Simulation summary

| crystal | space group | theory | result |
|---|---|---|---|
| monoclinic InTeF | P2₁/m, no. 11 | r2SCAN + spin-orbit coupling | valence spin splitting 0.00 meV; valence spin splitting coefficient α 0.00 eV Å; conduction spin splitting 0.00 meV; conduction spin splitting coefficient α 0.00 eV Å |
| YCuSnSe3 | P21/m | r2SCAN + spin-orbit coupling | valence spin splitting 0.00 meV; valence spin splitting coefficient α 0.00 eV Å; conduction spin splitting 0.00 meV; conduction spin splitting coefficient α 0.00 eV Å |
| rhombohedral K₃TaTeSe₃ | R3m, no. 160 | r2SCAN + spin-orbit coupling | valence spin splitting 0.00 meV; conduction spin splitting 0.00 meV; conduction spin splitting coefficient α 0.06 eV Å |
| orthorhombic LiHgCl₃ | Cmc2₁, no. 36 | r2SCAN + spin-orbit coupling | valence spin splitting 6 meV; valence spin splitting coefficient α 0.06 eV Å; conduction spin splitting 0.00 meV |
| BaZn2Sn2O7 | I4/mmm | r2SCAN + spin-orbit coupling | valence spin splitting 0.00 meV; valence spin splitting coefficient α 0.00 eV Å; conduction spin splitting 0.00 meV; conduction spin splitting coefficient α 0.00 eV Å |
| orthorhombic Y₄Ti₂Nb₂O₁₅ | Imm2, no. 44 | r2SCAN + spin-orbit coupling | valence spin splitting 0.00 meV; conduction spin splitting 0.00 meV |
| monoclinic Cs₂RbK₃Br₆ | C2/m, no. 12 | r2SCAN + spin-orbit coupling | valence spin splitting 0.00 meV; valence spin splitting coefficient α 0.00 eV Å; conduction spin splitting 0.00 meV; conduction spin splitting coefficient α 0.00 eV Å |
| monoclinic K₁₄In₄O₁₃ | P2₁/c, no. 14 | r2SCAN + spin-orbit coupling | valence spin splitting 0.00 meV; valence spin splitting coefficient α 0.00 eV Å; conduction spin splitting 0.00 meV; conduction spin splitting coefficient α 0.00 eV Å |
| monoclinic Ag₂TeSe₂S | Cc, no. 9 | r2SCAN + spin-orbit coupling | valence spin splitting 0.00 meV; valence spin splitting coefficient α 0.21 eV Å; conduction spin splitting 36 meV; conduction spin splitting coefficient α 0.52 eV Å |
| monoclinic InGeF₃ | P2₁/m, no. 11 | r2SCAN + spin-orbit coupling | valence spin splitting 0.00 meV; valence spin splitting coefficient α 0.00 eV Å; conduction spin splitting 0.00 meV; conduction spin splitting coefficient α 0.00 eV Å |
| C14H10ClNO2 | Cc | r2SCAN + spin-orbit coupling | valence spin splitting 0.00 meV; conduction spin splitting 0.00 meV |
| Bi2MgTiO6 | P1 | r2SCAN + spin-orbit coupling | valence spin splitting 20 meV; valence spin splitting coefficient α 0.23 eV Å; conduction spin splitting 36 meV; conduction spin splitting coefficient α 0.56 eV Å |
| triclinic C₁₈H₁₂Cl₃OP | P1̄, no. 2 | r2SCAN + spin-orbit coupling | valence spin splitting 0.00 meV; valence spin splitting coefficient α 0.00 eV Å; conduction spin splitting 0.00 meV; conduction spin splitting coefficient α 0.00 eV Å |
| triclinic C₉H₄OF₄ | P1, no. 1 | r2SCAN + spin-orbit coupling | valence spin splitting 0.00 meV; conduction spin splitting 0.00 meV |
| trigonal CsHgRhCl₆ | P312, no. 149 | r2SCAN + spin-orbit coupling | valence spin splitting 26 meV; valence spin splitting coefficient α 0.14 eV Å; conduction spin splitting 4 meV |
| C6H10CdN4O8S2 | P21/c | r2SCAN + spin-orbit coupling | valence spin splitting 0.00 meV; valence spin splitting coefficient α 0.00 eV Å; conduction spin splitting 0.00 meV; conduction spin splitting coefficient α 0.00 eV Å |
| brownmillerite Ba₂In₂O₅ | - | r2SCAN + spin-orbit coupling | valence spin splitting 0.00 meV; conduction spin splitting 0.00 meV |
| hexagonal K₆Na₃GaP₄ | P6₃/mmc, no. 194 | r2SCAN + spin-orbit coupling | valence spin splitting 0.00 meV; valence spin splitting coefficient α 0.00 eV Å; conduction spin splitting 0.00 meV; conduction spin splitting coefficient α 0.00 eV Å |
| rhombohedral Ba₂SrV₂O₈ | R3m, no. 160 | r2SCAN + spin-orbit coupling | valence spin splitting 0.00 meV; conduction spin splitting 0.00 meV |
| rhombohedral TlNi₂S₃ | R3̄m, no. 166 | r2SCAN + spin-orbit coupling | valence spin splitting 0.00 meV; valence spin splitting coefficient α 0.00 eV Å; conduction spin splitting 0.00 meV; conduction spin splitting coefficient α 0.00 eV Å |
| Cs2KMg2H7 | I4/mmm | r2SCAN + spin-orbit coupling | valence spin splitting 0.00 meV; valence spin splitting coefficient α 0.00 eV Å; conduction spin splitting 0.00 meV; conduction spin splitting coefficient α 0.00 eV Å |
| orthorhombic KCu₂NbS₄ | Ama2, no. 40 | r2SCAN + spin-orbit coupling | valence spin splitting 0.00 meV; conduction spin splitting 0.00 meV |
| Ac2(CN2)Se2 | C2/m | r2SCAN + spin-orbit coupling | valence spin splitting 0.00 meV; valence spin splitting coefficient α 0.00 eV Å; conduction spin splitting 0.00 meV; conduction spin splitting coefficient α 0.00 eV Å |
| γ-BaAlF₅ | P2₁, no. 4 | r2SCAN + spin-orbit coupling | valence spin splitting 0.00 meV; conduction spin splitting 0.00 meV |
| Tl4SnS3 | P4/ncc | r2SCAN + spin-orbit coupling | valence spin splitting 0.00 meV; valence spin splitting coefficient α 0.00 eV Å; conduction spin splitting 0.00 meV; conduction spin splitting coefficient α 0.00 eV Å |
| monoclinic C₁₅H₁₈F₂O₄ | P2₁, no. 4 | r2SCAN + spin-orbit coupling | valence spin splitting 0.00 meV; conduction spin splitting 0.00 meV |
| Li2Tl2MgF6 | R-3m | r2SCAN + spin-orbit coupling | valence spin splitting 0.00 meV; valence spin splitting coefficient α 0.00 eV Å; conduction spin splitting 0.00 meV; conduction spin splitting coefficient α 0.00 eV Å |
| triclinic Rb₃CuO₃ | P1̄, no. 2 | r2SCAN + spin-orbit coupling | valence spin splitting 0.00 meV; valence spin splitting coefficient α 0.00 eV Å; conduction spin splitting 0.00 meV; conduction spin splitting coefficient α 0.00 eV Å |
| Na2Ta2(P2O7)3 | P63/m | r2SCAN + spin-orbit coupling | valence spin splitting 0.00 meV; valence spin splitting coefficient α 0.00 eV Å; conduction spin splitting 0.00 meV; conduction spin splitting coefficient α 0.00 eV Å |
| triclinic C₂₆H₃₄I₂N₆Ni | P1̄, no. 2 | r2SCAN + spin-orbit coupling | valence spin splitting 0.00 meV; valence spin splitting coefficient α 0.00 eV Å; conduction spin splitting 0.00 meV; conduction spin splitting coefficient α 0.00 eV Å |
| CaMgZnF6 | P-31c | r2SCAN + spin-orbit coupling | valence spin splitting 0.00 meV; valence spin splitting coefficient α 0.00 eV Å; conduction spin splitting 0.00 meV; conduction spin splitting coefficient α 0.00 eV Å |
| monoclinic KScGeTe₃ | P2₁/m, no. 11 | r2SCAN + spin-orbit coupling | valence spin splitting 0.00 meV; valence spin splitting coefficient α 0.00 eV Å; conduction spin splitting 0.00 meV; conduction spin splitting coefficient α 0.00 eV Å |